Formula & Case & Method & Remark & Absolute IR intensity A per cell (E-field perpendicular to the surface) [km/mol] \\
\hline
amorphous SiO2 with 4.1 OH per nm² & band of the Hf-N stretch of N bonded to two C and Hf (mixed with the rock of CH3 bonded to C; the higher in wavenumber of 2 such; one mode per cell) at the reacting site before the step O-H* + O-Hf(NEtMe)3* → (O)2Hf(NEtMe)2* + HNEtMe (earlier: Hf(NEtMe)4 binds at O-H and loses NEtMe as HNEtMe), 1.5 nm² cell & r²SCAN+rVV10 & not checked against measurements; one small patch, and a learned potential made the glass & 13 \\